Calculated properties

WCl₅ on Si(100)(2×1) with a single OH and a single H on each dimer, the OH groups aligned on one side of the row (undissociated, 0.85 molecules/nm²) was studied in HSE06-D3//r2SCAN+rVV10 (remark: not checked against measurements), where its adsorption energy (negative if bound) equals -1.61 eV. Ruddlesden-Popper Sr3Ti2O7 with 1 K for Sr and 1 Ta for Ti in 2 formula units (lowest arrangement found, stress-free, space group C2, the ideal Ruddlesden-Popper cell's axes a ≤ b) was studied in LDA (remark: not checked against measurements; its symmetry isn't settled), where its lattice constant a equals 3.870 Å, its lattice constant b equals 3.872 Å, its lattice constant c equals 20.294 Å, its volume per formula unit equals 152.07 Å³, its mean bond angle at the anions that join octahedra equals 174.1 degrees and its largest deviation of a cell angle from 90° equals 0.1 degrees. V_O near the Al₂O₃/Al₀.₂₅Ga₀.₇₅N(0001) interface (interface 1, Al₀.₂₅Ga₀.₇₅N (0001) (Ga face)/amorphous Al₂O₃, d = 3.6 Å into the Al₂O₃, site bonded to 3 Al atoms) was studied in HSE (remark: one site in one model; a metastable level; includes a wider rearrangement of the stack; not converged with the cell's size; this method missed its lab check), where its transition level above valence band of Al0.25Ga0.75N (+1/0) equals 3.03 eV, its transition level below conduction band of Al0.25Ga0.75N (+1/0) equals 0.69 eV, its transition level above valence band of amorphous Al2O3 (+1/0) equals 3.54 eV and its transition level below conduction band of amorphous Al2O3 (+1/0) equals 1.90 eV. Within LC-ωPBE-D3(BJ)/SMD//B3LYP-D4, the aqueous cleavage of the Si-N bond of SiF3-N(SiH3)2 (a cluster model of silicon nitride) by H2SO4 (3 further explicit waters, etchant at 1 mol/L, its parts already together, associative path) (remark: this method missed its lab check; the change with temperature is unreliable; ωB97M-V's Si-N barriers are far below those from measured etch rates) is found to have a log10 of the Eyring rate per bond in s⁻¹ (80 °C, 1 mol/L of preassociated etchant) of 3.7 and a log10 of the Eyring rate per bond in s⁻¹ (160 °C, 1 mol/L of preassociated etchant) of 3.8. The reaction O-[C3H9Si]* + MoOCl4 → O-MoOCl3* + [C3H9Si]Cl at a full inhibitor layer of (dimethylamino)trimethylsilane (bound by SiMe3(NMe2) + H* → SiC3H9* + C2H7N; 2.7 per nm²), less one molecule per cell, on amorphous Al₂O₃ surface bearing 7.2 OH groups per nm² (1.11 nm² of surface per supercell) was studied in r2SCAN+rVV10 (remark: one patch of a glass that a learned potential made; the slab has a lower form), where its Bader charge of the reacting O atom at the transition state equals -1.38 e, its Bader charge of the reacting Si atom at the transition state equals 2.91 e, its Bader charge of the reacting Mo atom at the transition state equals 2.50 e and its Bader charge of the reacting Cl atom at the transition state equals -0.65 e. Within one-shot HSE06 on r2SCAN+rVV10 orbitals and geometries, a free-standing (010) slab of antipolar orthorhombic (Pbca) HfO₂ with 8 cation layers (orientation given in the axes of a 10.0 × 5.2 × 5.0 Å cell, both faces clean) (remark: not checked against measurements) is found to have a surface energy (mean of both faces) of 1.76 J/m2, an energy relative to the bulk monoclinic (P21/c) phase of 402.4 meV per cation and an energy of the crystal that it was cut from relative to the bulk monoclinic (P21/c) phase of 56.9 meV per cation. Within HSE, a defect of charge +2 consisting of holes self-trapped as a peroxide in an amorphous oxide of indium, gallium and zinc in the atomic ratio 4:2:3 (Fermi level at the conduction band minimum, against the perfect film) (remark: a learned potential made the glass; not checked against measurements, and a related check on crystals missed) is found to have a standard deviation over sites at the top of the valence band of the formation energy (charge +2) of 0.38 eV. Within HSE06 (partly with r2SCAN force constants) + T-matrix and Boltzmann transport, hafnium on the gallium site in monoclinic Ga₂O₃ (1×10²⁰ defects per cm³ on octahedral gallium sites, each of charge +1, ignoring scattering by free electrons and holes, mean over crystal directions) (remark: the same calculation in r2SCAN missed its lab check on dopants that give free carriers; the defect's scattering is probably a little low) is found to have a lattice thermal conductivity at 300 K (free paths limited by boundaries to 20 nm) of 5.01 W/(m K), a lattice thermal conductivity at 300 K (free paths limited by boundaries to 100 nm) of 7.49 W/(m K) and a lattice thermal conductivity at 300 K (free paths limited by boundaries to 1000 nm) of 10.8 W/(m K). Within rev-vdW-DF2, atomic H adsorbed on Mo(110) precovered with 1.8 CH2CHCHCH2 per nm² (1.12 nm² cell) is found to have a shortest bond from adsorbate H to surface Mo of 1.92 Å. Within r2SCAN ΔSCF on r2SCAN+rVV10 geometries, a surface W atom (bonded to 10 W, and to N of the adsorbate; 0.1 Å above the adsorbate-free surface's top heavy atom; one of 2 alike) beside intact adsorbed NO on clean W(110) surface (surface coverage 0.88 nm⁻²) (remark: its lab check passed, but had no case like this; at best metastable, as a reacted form is lower) is found to have a core-level W 4f7/2 binding energy (from the Fermi level, calibrated to one measured line) of 31.24 eV, a core-level W 4f7/2 binding-energy shift (relative to the substrate's own line) of -0.15 eV, an initial-state part of the W 4f7/2 shift (relative to the substrate's own line) of -0.01 eV and a final-state (screening) part of the W 4f7/2 shift (relative to the substrate's own line) of -0.14 eV. Interstitial H next to interstitial O in α-quartz SiO2 (space group P3221) (net spin 1 μB at charge 0 and 0 μB at charge -1, in a metastable form at charge -1) was studied in HSE (remark: from an extrapolated curve; such barriers missed their lab check, and real ones can be far lower), where its classical capture barrier from the configuration-coordinate curves (hole capture at charge -1) equals 0.29 eV. Within RPBE ΔSCF on r2SCAN+rVV10 geometries, a C atom (in C4H9S; bonded to 2 H, C and S) of reacted BuSH (split into C4H9S (on Rh) and H (on Rh)) on bare Rh(111) (coverage 1.01 per nm²) (remark: not checked against measurements; other products may be lower) is found to have a core-level C 1s binding-energy shift (relative to C bonded to 2 H, C and S in gaseous BuSH, after adding the adsorbate-free surface's work function) of -1.43 eV. Within LAK on r2SCAN geometries, an In atom (bonded to 6 O; 3.91 Å from the defect) at interstitial H (charge -1; as H on metal; nearest metals In at 1.8 Å, In at 1.9 Å, Zn at 2.2 Å, Zn at 2.9 Å and Zn at 3.2 Å) in non-crystalline In–Ga–Zn oxide with [In]:[Ga]:[Zn] = 1:1:2 (remark: such values missed their lab check, which had only other elements; a learned potential made the glass; usually not the lowest form at this charge; includes a lasting rearrangement of the glass) is found to have a quadrupole coupling C_Q of ¹¹⁵In of -193 MHz. A native oxygen interstitial in ordered Hf₀.₅Zr₀.₅O₂ (space group Pc) (polar orthorhombic polymorph, (001) planes occupied alternately by hafnium and zirconium, defect of net charge 0 at the oxygen position 2.04 to 2.16 Å from 2 Zr and 2.13 Å from 1 Hf) was studied in r²SCAN (remark: such values missed their lab check), where its initial-state O 1s binding-energy shift from the perfect crystal (one atom 2.8 Å from the defect's centre) equals 0.11 eV, its initial-state O 1s binding-energy shift from the perfect crystal (one atom 2.9 Å from the defect's centre) equals 0.11 eV, its initial-state O 1s binding-energy shift from the perfect crystal (one atom 3.3 Å from the defect's centre) equals 0.01 eV, its initial-state O 1s binding-energy shift from the perfect crystal (one atom 3.4 Å from the defect's centre) equals 0.00 eV, its initial-state O 1s binding-energy shift from the perfect crystal (one atom 4.0 Å from the defect's centre) equals 0.16 eV and its initial-state O 1s binding-energy shift from the perfect crystal (one atom 4.3 Å from the defect's centre) equals 0.18 eV. the reaction of ZrF₄ with HCOOH to form Zr(HCOO)F₃ and HF in the gas phase was studied in transition-state theory with Eckart tunneling on PBE0-D3(BJ)//ωB97X-D3(BJ) (remark: the same calculation in ωB97M-V missed its lab check on rates; overstated, as the saddle lies below the reactants), where its log10 of the rate constant in cm³ molecule⁻¹ s⁻¹ (100 °C, high-pressure limit) equals -13.5, its log10 of the rate constant in cm³ molecule⁻¹ s⁻¹ (200 °C, high-pressure limit) equals -13.6, its log10 of the rate constant in cm³ molecule⁻¹ s⁻¹ (300 °C, high-pressure limit) equals -13.6 and its log10 of the rate constant in cm³ molecule⁻¹ s⁻¹ (400 °C, high-pressure limit) equals -13.6. Within GGA-PBEsol, polar o-Hf₀.₅Zr₀.₅O₂ with 3.12% of the cations replaced by Mg and 1.56% of the O sites left vacant as compensation ((001) film, -3% biaxial strain, one Zr₁₆Hf₁₅MgO₆₃ SQS) (remark: not checked against measurements) is found to have a lattice constant a of 5.077 Å, a lattice constant b of 4.882 Å and a lattice constant c of 5.175 Å.